First-principles data

TiNi<sub>4</sub>Rh (No. 216)
functional: r2SCAN
plasma frequency: 3.15 eV
rms Fermi velocity: 2.18 ×10⁵ m/s
resistivity times mean free path: 12.0 ×10⁻¹⁶ Ω m²
spin polarisation of current: -8 %